the gas-phase dissociation CHF2O → COF2 + H, parent molecule: difluoromethoxy radical / B2GP-PLYP-D3(BJ)//ωB97X-D3(BJ) (remark: not checked against measurements) / bond strength (BDE, 0 K): 0.11 eV
dissociation of SnF₂I into SnF₂ and I in the gas phase / PBE0-D3(BJ)//ωB97X-D3(BJ) (remark: not checked against measurements) / bond strength (BDE, 0 K): 0.67 eV
the gas-phase dissociation FeH → Fe + H / r2SCAN-D4//ωB97X-D3(BJ) (remark: not checked against measurements) / bond strength (BDE, 0 K): 2.31 eV
gas-phase dissociation InMe2Et → InMe2 + C2H5 / B2GP-PLYP-D3(BJ)//ωB97X-D3(BJ) (remark: not checked against measurements) / bond strength (BDE, 0 K): 2.42 eV
dissociation of AlF₂Br into AlFBr and F in the gas phase / CCSD(T)//ωB97X-D3(BJ) (remark: not checked against measurements) / bond strength (BDE, 0 K): 6.65 eV
gas-phase dissociation Te(OH)(OEt) → Te(OH) + OEt / ωB97M-V//ωB97X-D3(BJ) (remark: not checked against measurements; a structure keeps a stray imaginary mode) / bond strength (BDE, 0 K): 2.28 eV
gas-phase dissociation Se(OH)(OiPr) → Se(OiPr) + OH / B2GP-PLYP-D3(BJ)//ωB97X-D3(BJ) (remark: not checked against measurements) / bond strength (BDE, 0 K): 2.78 eV
gas-phase dissociation GaMe(NH3) → GaMe + NH3 / B2GP-PLYP-D3(BJ)//ωB97X-D3(BJ) (remark: not checked against measurements) / bond strength (BDE, 0 K): 0.31 eV
dissociation of FeI₂ into FeI and I in the gas phase / B2GP-PLYP-D3(BJ)//ωB97X-D3(BJ) (remark: not checked against measurements; a ground state's spin is unsure) / bond strength (BDE, 0 K): 3.35 eV
dissociation of MnOCl into MnO and Cl in the gas phase / CCSD(T)//ωB97X-D3(BJ) (remark: not checked against measurements) / bond strength (BDE, 0 K): 3.72 eV
gas-phase dissociation NbO(OMe) → NbO + OCH3 / ωB97M-V//ωB97X-D3(BJ) (remark: not checked against measurements) / bond strength (BDE, 0 K): 4.17 eV
gas-phase dissociation NEtMe → MeN=CH2 + CH3, parent molecule: ethylmethylaminyl radical / CCSD(T)//ωB97X-D3(BJ) (remark: not checked against measurements) / bond strength (BDE, 0 K): 0.94 eV
dissociation of OsO₂F₂ into OsOF₂ and O in the gas phase / r2SCAN-D4//ωB97X-D3(BJ) (remark: not checked against measurements) / bond strength (BDE, 0 K): 5.18 eV
gas-phase dissociation MoCl4(OMe) → MoCl4 + OCH3 / PBE0-D3(BJ)//ωB97X-D3(BJ) (remark: not checked against measurements) / bond strength (BDE, 0 K): 2.11 eV
gas-phase dissociation TiF4(NCMe) → TiF3(NCMe) + F, NCMe: acetonitrile / PBE0-D3(BJ)//ωB97X-D3(BJ) (remark: not checked against measurements) / bond strength (BDE, 0 K): 5.23 eV
gas-phase dissociation GeCp(OH) → Ge(OH) + Cp / ωB97M-V//ωB97X-D3(BJ) (remark: not checked against measurements) / bond strength (BDE, 0 K): 2.77 eV
dissociation of C₆F₁₄ into CF₃CF₂CF₂CF₂CF₂CF₂ and F in the gas phase, parent molecule: perfluorohexane / r2SCAN-D4//ωB97X-D3(BJ) (remark: not checked against measurements) / bond strength (BDE, 0 K): 5.13 eV
gas-phase dissociation CH2=NH → CH2 + NH, parent molecule: methanimine / B2GP-PLYP-D3(BJ)//ωB97X-D3(BJ) (remark: not checked against measurements) / bond strength (BDE, 0 K): 6.60 eV
the gas-phase dissociation IrCp(OH2) → IrCp + H2O / PBE0-D3(BJ)//ωB97X-D3(BJ) (remark: not checked against measurements; a ground state's spin is unsure) / bond strength (BDE, 0 K): 0.88 eV
the gas-phase dissociation CHFBrI → CFBrI + H / PBE0-D3(BJ)//ωB97X-D3(BJ) (remark: not checked against measurements) / bond strength (BDE, 0 K): 3.87 eV
reaction Pt(CO)₂(OH₂)(g) → Pt(CO)₂(g) + H₂O(g) / B2GP-PLYP-D3(BJ)//ωB97X-D3(BJ) (remark: not checked against measurements) / bond strength (BDE, 0 K): 0.12 eV
gas-phase dissociation BH2(NHtBu) → BH(NHtBu) + H / B2GP-PLYP-D3(BJ)//ωB97X-D3(BJ) (remark: not checked against measurements) / bond strength (BDE, 0 K): 4.41 eV
gas-phase dissociation SiMe2(SiMe3) → SiMe2 + SiMe3 / B2GP-PLYP-D3(BJ)//ωB97X-D3(BJ) (remark: not checked against measurements) / bond strength (BDE, 0 K): 2.41 eV
gas-phase dissociation SnMe → Sn + CH3 / CCSD(T)//ωB97X-D3(BJ) (remark: not checked against measurements; an atom's spin-orbit lowering may be too small) / bond strength (BDE, 0 K): 2.22 eV